a-GaZnO (Ga:Zn = 2:1), O atom (bonded to 1 Ga and 2 Zn; 3.81 Å from the defect) at an O vacancy (charge 0; the missing O was bonded to 2 Ga and 2 Zn; nearest metals Ga at 1.6 Å, Ga at 1.8 Å, Zn at 2.5 Å, Zn at 2.6 Å and Zn at 2.8 Å) by HSE06 on r2SCAN geometries (remark: such values missed their lab check; a learned potential made the glass) → ¹⁷O quadrupolar coupling constant C_Q 5.53 MHz
a-GaZnO (Ga:Zn = 5:1), O atom (bonded to 3 Ga; 3.12 Å from the defect) at interstitial H (charge -1; as a hydroxyl; nearest metals Ga at 2.4 Å, Ga at 2.5 Å, Zn at 2.8 Å, Ga at 2.9 Å and Ga at 3.0 Å) by LAK on r2SCAN geometries (remark: such values missed their lab check; a learned potential made the glass; metals trap two of the electrons; includes a lasting rearrangement of the glass) → ¹⁷O quadrupolar coupling constant C_Q 5.76 MHz
a-InGaO (In:Ga = 1:5), O atom (bonded to 3 Ga; 3.93 Å from the defect) at interstitial H (charge -1; as a hydroxyl; nearest metals Ga at 2.3 Å, Ga at 2.5 Å, Ga at 2.6 Å, Ga at 2.7 Å and Ga at 2.7 Å) by LAK on r2SCAN geometries (remark: such values missed their lab check; a learned potential made the glass; metals trap two of the electrons, and in HSE06 such forms are almost never as stable as charge +1; includes a lasting rearrangement of the glass) → ¹⁷O quadrupolar coupling constant C_Q 5.21 MHz
amorphous In-Ga oxide (In:Ga = 3:1), O atom (bonded to 3 In; 3.11 Å from the defect) at an O vacancy holding two H (charge 0; as two H on metals; the missing O was bonded to 4 In; nearest metals In at 2.2 Å, In at 2.2 Å, In at 2.2 Å, In at 2.4 Å and In at 3.7 Å) by HSE06 on r2SCAN geometries (remark: such values missed their lab check; a learned potential made the glass) → ¹⁷O quadrupolar coupling constant C_Q 5.01 MHz
amorphous In-Ga oxide (In:Ga = 1:2), O atom (bonded to 3 Ga; 2.88 Å from the defect) at an O vacancy (charge +2; the missing O was bonded to 1 In and 2 Ga; nearest metals Ga at 2.1 Å, In at 2.1 Å, Ga at 2.2 Å, Ga at 2.6 Å and Ga at 3.4 Å) by r2SCAN (remark: such values missed their lab check; a learned potential made the glass) → ¹⁷O quadrupolar coupling constant C_Q 4.37 MHz, quadrupole asymmetry parameter η 0.47
a-In–Ga–Zn–O with cation ratio In:Ga:Zn = 1:4:1, O atom (bonded to 3 Ga; to 3 Ga and 1 Zn without the defect; 2.40 Å from the defect) at an O vacancy (charge +2; the missing O was bonded to 3 Ga; nearest metals Ga at 1.6 Å, Ga at 2.3 Å, Ga at 3.0 Å, Ga at 3.2 Å and Ga at 3.3 Å) by HSE06 on r2SCAN geometries (remark: such values missed their lab check; a learned potential made the glass; includes a lasting rearrangement of the glass) → ¹⁷O quadrupolar coupling constant C_Q 6.13 MHz
a-InGaO (In:Ga = 2:1), O atom (bonded to 3 In; 3.84 Å from the defect) at an O vacancy (charge 0; the missing O was bonded to 2 In and 1 Ga; nearest metals Ga at 1.6 Å, In at 1.9 Å, In at 2.6 Å, Ga at 3.1 Å and In at 3.6 Å) by r2SCAN (remark: such values missed their lab check; a learned potential made the glass) → ¹⁷O quadrupolar coupling constant C_Q 6.69 MHz, quadrupole asymmetry parameter η 0.33
a-InZnO (In:Zn = 2:1), O atom (bonded to 1 In and 3 Zn; 2.98 Å from the defect) at an O vacancy holding one H (charge +1; as H on metal; the missing O was bonded to 1 In and 2 Zn; nearest metals Zn at 1.9 Å, In at 1.9 Å, Zn at 2.4 Å, In at 3.4 Å and In at 3.5 Å) by r2SCAN (remark: such values missed their lab check; a learned potential made the glass) → ¹⁷O quadrupolar coupling constant C_Q -3.01 MHz, quadrupole asymmetry parameter η 0.18
a-GaZnO (Ga:Zn = 1:1), O atom (bonded to 3 Ga; 3.12 Å from the defect) at an O vacancy with one H 2.2 Å away (charge -1; as H on metal; the missing O was bonded to 2 Ga and 2 Zn; the metals nearest to the vacant site are Ga at 1.4 Å, Ga at 1.6 Å, Zn at 2.1 Å, Zn at 2.6 Å and Zn at 2.7 Å) by r2SCAN (remark: such values missed their lab check; a learned potential made the glass; metals trap two of the electrons) → ¹⁷O quadrupolar coupling constant C_Q 5.44 MHz, quadrupole asymmetry parameter η 0.33
a-InZnO (In:Zn = 5:1), O atom (bonded to 4 In; 3.61 Å from the defect) at an O vacancy (charge +2; the missing O was bonded to 4 In; nearest metals In at 2.1 Å, In at 2.4 Å, In at 2.6 Å, In at 3.1 Å and In at 3.1 Å) by r2SCAN (remark: such values missed their lab check; a learned potential made the glass) → ¹⁷O quadrupolar coupling constant C_Q -2.84 MHz, quadrupole asymmetry parameter η 0.87
a-InZnO (In:Zn = 1:2), O atom (bonded to 1 In and 3 Zn; 3.33 Å from the defect) at an O vacancy holding two H (charge +2; as one H on metal and a hydroxyl; the missing O was bonded to 2 In and 1 Zn; nearest metals Zn at 1.9 Å, In at 2.0 Å, In at 2.0 Å, In at 3.2 Å and Zn at 3.9 Å) by HSE06 on r2SCAN geometries (remark: such values missed their lab check; a learned potential made the glass) → ¹⁷O quadrupolar coupling constant C_Q 2.68 MHz
glassy InGaZnO₄, O atom (bonded to 2 Ga and 1 Zn; 3.20 Å from the defect) at an O vacancy with one H 2.1 Å away (charge -1; as H on metal; the missing O was bonded to 1 Ga and 2 Zn; the metals nearest to the vacant site are Zn at 1.4 Å, Ga at 1.6 Å, Zn at 2.8 Å, Zn at 3.4 Å and Zn at 3.6 Å) by r2SCAN (remark: such values missed their lab check; a learned potential made the glass; metals trap two of the electrons, and in HSE06 such forms are almost never as stable as charge +1) → ¹⁷O quadrupolar coupling constant C_Q 4.50 MHz, quadrupole asymmetry parameter η 0.69